Simulation summary

(1 0 0)-oriented Ba2HfSnO6 surface [Fm-3m] | r2SCAN | surface formation energy 1.23 J/m2
Ba3Ag4Au4 [Immm], (110) surface | r2SCAN | surface formation energy 0.60 J/m2
(01-12)-oriented Li2ZrWO6 surface [R3] | r2SCAN (remark: may be polar) | surface formation energy 1.42 J/m2
(10-10)-oriented CaAl2Ge2O8 surface [P-3] | r2SCAN | surface formation energy 1.12 J/m2
Bi2TeO6 [Cmce], (130) surface | r2SCAN | surface formation energy 0.97 J/m2
(1 1 0)-oriented Ta2Mo surface [I4/mmm] | r2SCAN | surface formation energy 2.72 J/m2
ScNiAl2 [Cmcm], (041) surface, no spin | r2SCAN | surface formation energy 1.75 J/m2
(0 1 0)-oriented Lu3HfAs4 surface [Cmmm] | r2SCAN | surface formation energy 0.80 J/m2